DFT results

the reaction HCOOH* → HCOO* + H* on Mo(110) precovered with 5.3 Br per nm², 1.12 nm² cell; RPBE//rev-vdW-DF2 (remark: the layer rearranges into a higher form than its reference, and a lower one may exist); reverse activation barrier from the separately adsorbed products: 1.39 eV; energy of the transition state less that on the clean surface, both relative to the gas: 0.43 eV